DFT results

1. AlN (10-10) surface, NH2:Al = 1:1 and H:N = 1:1 in the top layer, NH2 on Al and H on N, reaction N-H* + AlMe2(OiPr) → N-AlMe(OiPr)* + CH4 (first ligand exchange), 0.93 nm² supercell: rev-vdW-DF2//r2SCAN+rVV10 (remark: not checked against measurements) adsorption energy before reaction (negative if bound) -1.50 eV, E(separated products, best site found) − E(separated reactants) -2.66 eV
2. otherwise H-terminated 4H-SiC(000-1), reaction SiH2(g) + CH3* → CH2(SiH3)* (insertion in a surface bond) at a surface C atom, next to an H-covered C atom, in-plane cell area 0.98 nm²: rev-vdW-DF2//r2SCAN+rVV10 (remark: not checked against measurements; a structure isn't fully relaxed) adsorption energy before reaction (negative if bound) -0.49 eV, reaction energy ΔE, separated reactants → product -2.22 eV
3. clean Si(001)-2×1, reaction SiH4(g) → SiH3* + H* (dissociative adsorption) at facing atoms of two dimer rows (bare Si and bare Si), 2.36 nm² cell: HSE06-D3(BJ)//r2SCAN+rVV10 (remark: not checked against measurements) adsorption energy before reaction (negative if bound) -0.56 eV
4. m-HfO2(-111), clean surface, etch step NF3(g) → F (on 1 Hf) + NF2 (on 1 Hf) (NF3 breaking its N-F bond), 1.31 nm² supercell: HSE06-D3(BJ)//r2SCAN+rVV10 (remark: not checked against measurements) adsorption energy before reaction (negative if bound) -0.38 eV, ΔE_rxn (separated reactants → product) -0.74 eV
5. (2×1)-reconstructed Si0.5Ge0.5(100) surface with each dimer atom terminated by one chlorine atom, etch step Cl2(g) → Cl (on the site's neighbour Ge and the site's own Ge) + Cl (on the site's own Ge), with the surface's Ge-Ge parted (the first reaction of Cl2 near the Ge-Si back bond of (*Ge)(*Si)GeCl2; once the site has reacted with 1 Cl2), at a site with one Ge that starts bonded to Cl at 2.18, Cl at 2.27, Si at 2.44 and Ge at 2.52 Å, 1.22 nm² cell: r2SCAN+rVV10 (remark: not checked against measurements; includes the strain of a crowded layer; one random arrangement of the alloy) reactant adsorption energy (negative if bound) -0.22 eV, ΔE (separated reactants → product) -1.93 eV
6. α-cristobalite SiO2(101) with 4.9 F per nm², etch step (*O)SiF3 + CF4(g) → *OCF3 + SiF4(g) (CF4 breaking the last Si-O back bond; once the site has reacted with 2 HF), 1.63 nm² cell: HSE06-D3(BJ)//r2SCAN+rVV10 with a ωB97M-V cluster correction (remark: not checked against measurements) reactant adsorption energy (negative if bound) -0.11 eV, overall reaction energy (isolated reactants to isolated products) 0.03 eV, final-state energy relative to the separated reactants (products still adsorbed) -0.18 eV, energy required to desorb the volatile reaction product 0.21 eV
7. bare amorphous InGaZnO4, reaction GaMe3 → GaMe2* + Me* (dissociative adsorption), 1.16 nm² cell: HSE06-D3(BJ)//r2SCAN+rVV10 (remark: not checked against measurements; one patch of a glass that a learned potential made) reactant adsorption energy (negative if bound) -1.67 eV, product energy relative to the isolated reactants -2.27 eV, reaction energy (from the separated reactants to the product, at the best site found) -2.92 eV
8. m-WO3(001), clean surface, ligand transfer O* + SOCl2 → O-SOCl* + Cl*, which hands Cl to a top W atom (originally bonded to 5 O), 1.08 nm² supercell: rev-vdW-DF2//r2SCAN+rVV10 (remark: not checked against measurements) adsorption energy before reaction (negative if bound) -0.67 eV, energy of reaction at the most stable site found, referenced to the separated reactants -0.68 eV
9. monoclinic ZrO2(001) ALD starting surface with 7.5 bridging hydroxyls (OH) per nm², reaction O-H* + AlMe2(OiPr) → O-AlMe(OiPr)* + CH4 (first ligand exchange), 1.07 nm² supercell: ωB97M-V//r2SCAN+rVV10 (remark: not checked against measurements) adsorption energy before reaction (negative if bound) -2.80 eV, reaction energy ΔE, separated reactants → separated products -2.69 eV, E(separated products, best site found) − E(separated reactants) -4.28 eV, reaction energy excluding product desorption (separated reactants to adsorbed products) -2.89 eV, E_des (product) 0.19 eV
10. InF3(01-12) surface, ligand transfer F* + Si(CH3)4 → CH3* + SiF(CH3)3, which hands CH3 to a top In atom (originally bonded to 6 F), 1.17 nm² supercell: HSE06-D3(BJ)//r2SCAN+rVV10 (remark: not checked against measurements) adsorption energy before reaction (negative if bound) -0.43 eV, overall reaction energy, separated reactants to separated products -0.09 eV, E(adsorbed products) − E(separated reactants) -1.07 eV, reaction energy of the product desorption step 0.98 eV
11. LiF(100) surface, ligand transfer F* + Al(CH3)3 → CH3* + AlF(CH3)2, which hands CH3 to a top Li atom (originally bonded to 5 F), 1.18 nm² supercell: HSE06-D3(BJ)//r2SCAN+rVV10 (remark: not checked against measurements) adsorption energy before reaction (negative if bound) -1.41 eV
12. amorphous Al2O3 surface with an OH density of 7.2 nm⁻², reaction O-H* + HfCl4 → O-HfCl3* + HCl (first ligand exchange), 1.11 nm² supercell: RPBE//r2SCAN+rVV10 (remark: not checked against measurements; one patch of a glass that a learned potential made; other bonds change too) adsorption energy before reaction (negative if bound) -0.43 eV, reaction energy ΔE, separated reactants → separated products 0.08 eV, reaction energy excluding product desorption (separated reactants to adsorbed products) 0.17 eV, E_des (product) -0.10 eV